First-principles data

Crystal & Symmetry & Case & Theory & Remark & Result \\
\hline
YMnRuC2 & I-4m2, No. 119 & neutral V_Ru, 25-atom cell, from the pure elements & HSE06 & doubtful: it includes the strain energy of another functional's geometry & formation energy E_f 1.58 eV \\
(11-20)-oriented Ni2AuSn2 surface & P3m1, No. 156 & 4.3 Å film & PBEsol & - & WF 4.57 eV \\
SrCo2Sb2 & I4/mmm & (101) surface, 12.0 Å film & PET-OMat-S (machine-learned potential) & - & surface formation energy 0.70 J/m2 \\
Ba2CaAu & R3m & - & r²SCAN & - & unit-cell parameter a 4.511 Å; c-axis length 32.62 Å \\
AgCo4MnSe8 & F-43m, No. 216 & - & MACE-MPA-0 (machine-learned potential) & - & cell volume per atom 19.2 Å³/atom \\
Ba3Ga3Si2NbO14 & P321 & K substituting for Ba, 1 in 6 & HISS & - & computed largest gap near E_F 3.588 eV; computed HOMO-LUMO energy gap ΔE_HL 2.434 eV; total spin moment m_s of the cell 1 μ_B; largest on-site spin moment 0.478 μ_B \\
Zn3SSe2 & Cm, No. 8 & Sb_Se (site 1 of 4), 1 in 12 & r²SCAN & - & substitution energy E_sub 2.90 eV \\
Ba2ZrCrO6 & I4/mmm, No. 139 & neutral V_Ba, 30-atom cell & r²SCAN & - & avg. 1NN radial relaxation around the defect (+ outward, − inward) 0.031 Å; maximum change in position of a host atom 0.152 Å \\